{"formula": "MoO₂Cl₂→NH₃→H₂ thermal ALD of Mo₂N on Mo/N-terminated β-Mo₂N (001)", "case": "doses: 10 Pa for 2 s then 100 Pa for 10 s then 100 Pa for 10 s, with 5 s purges", "xc": "a mean-field microkinetic model on RPBE//rev-vdW-DF2 (worse than guessing on published processes)", "remark": "this model missed its lab check; the model lacks some of a nitride's states, so a lack of growth may be false; saturation is unsure, as dense layers rebuild the surface; no growth of Mo2N; that may be false, as this functional puts deposition too far uphill", "net Mo deposition per ALD cycle at 100 °C [atoms/nm²]": 0.00, "net N deposition per ALD cycle at 100 °C [atoms/nm²]": 0.00, "net Mo deposition per ALD cycle at 200 °C [atoms/nm²]": 0.00, "net N deposition per ALD cycle at 200 °C [atoms/nm²]": 0.013, "net Mo deposition per ALD cycle at 300 °C [atoms/nm²]": 0.012, "net N deposition per ALD cycle at 300 °C [atoms/nm²]": 0.012}